Calculated properties

According to B3LYP-D4/C-PCM, the first transition state in the aqueous cleavage of the Sn-O bond of Sn(OH)3-OSn(OH)2CH3 (a cluster model of a tin-oxo resist) by HF (3 further explicit waters, etchant at 1 mol/L, a path on which the metal first binds the new group; at this point: Sn-F forms) has a Sn-O distance (bond to the leaving group) of 1.964 Å, a magnitude of the imaginary frequency of 89 cm-1, a Sn-F distance (forming bond) of 2.931 Å and an angle between the forming bond and the bond to the leaving group of 81 degrees.
According to B3LYP-D4/C-PCM, the first intermediate in the aqueous cleavage of the Sn-O bond of Sn(OH)3-OIn(OH)2(H2O) (a cluster model of an oxide of In, Ga, Zn or Sn, such as IGZO or ITO) by H3PO4 (3 further explicit waters, etchant at 1 mol/L, a path on which the metal first binds the new group; at this point: with the bond whole and a new group other than water on the metal) has a Sn-O distance (bond to the leaving group) of 2.107 Å.
At the B3LYP-D4/C-PCM level, Sn(CH3)(OH)2-OSn(OH)2CH3(aq) (dash indicates the target bond, before onset of attack) shows a Sn-O distance (bond to the leaving group) of 2.002 Å.
At the B3LYP-D4/C-PCM level, the intermediate (INT) along the aqueous-phase pathway for Sn–O bond breaking by F⁻ in the Sn(OH)3-OSn(OH)3 cluster model of SnO2 (2 further explicit waters, etchant at 1 mol/L, a path on which the metal first binds the new group; at this point: with the bond whole and a new group other than water on the metal) shows a Sn-O distance (bond to the leaving group) of 2.141 Å, a Sn-F distance (new bond) of 2.030 Å and an angle between the new bond and the bond to the leaving group of 168 degrees.